Simulation summary

Q: What does r2SCAN meta-GGA give for AlRh4Zn3 in I4/mmm?
A: The mean density of states in a window of roughly ±0.2 eV centred on EF is 0.378 states/eV per atom.